Calculated properties

Within r²SCAN, Pt$_2$NiTe$_6$ in P-31m, No. 162 (remark: doubtful: two programs disagree under PBEsol) is found to have an E$_f$ of -0.37 eV atom⁻¹.
P substituting for Se (3-fold site) in a sheet of PtTa2S2Se4 (25% P) was studied in AM05 (remark: doubtful), where its work function equals 5.60 eV.
Within GGA-PBEsol, CoPt$_5$ in P4/mmm, No. 123 is found to have a lowest zone-centre optic mode frequency (negative when imaginary) of 56.98 cm^-1.
Ge substituting for Al (next to 10 Al and 2 Ni) in NiAl3 in Pmmm (1 in 24) was studied in LAK, where its DOS near E$_F$ (about ±0.4 eV) equals 0.365 states/eV per atom.
Within r2SCAN+D3(BJ)-ATM, Hf$_3$ZrO$_2$ in Imma, No. 74 (remark: doubtful: the cell and its end members may not have kept one structure) is found to have a mixing energy relative to Zr$_2$O and Hf$_2$O in the P42/mnm structure of 1.030 meV per atom.
The (11-20) surface of Mo3Ru2Ni in P-6m2 (4.1 Å film) was studied in MACE-MPA-0 (machine-learned potential), where its γ$_{surf}$ equals 2.53 J m⁻².
A neutral K vacancy defect in KLiZnTe$_2$ in I-4m2, No. 119 (25-atom supercell, referenced to the pure elements) was studied in HSE (remark: doubtful: it includes the strain energy of another functional's geometry), where its formation energy equals 3.11 eV.
Within r2SCAN+D3(BJ), neutral C in an interstitial position in HfTaPd$_6$ in P6$_3$/mmc, No. 194 (32-atom supercell, referenced to the pure elements) is found to have a formation energy of 2.13 eV.
Within HSE, a neutral Al vacancy in Al3PO7 in R3m (33-atom cell, from the pure elements) is found to have a formation energy of 13.36 eV.
The (100) surface of ZrRhPdAl in I-4m2, No. 119 (4.1 Å thick film) was studied in GGA-PBEsol, where its DOS near E$_F$ (about ±0.2 eV) equals 0.651 states/eV per atom.
A sheet of Al2S2Se in C2/m (4 layers) was studied in r2SCAN+D3(BJ), where its directionally averaged hole effective mass (harmonic mean) equals 0.432 m_0.
Within PET-MAD-S 1.6 (machine-learned potential), SiSn in I213 is found to have an atomic volume of 24.4 A^3/atom.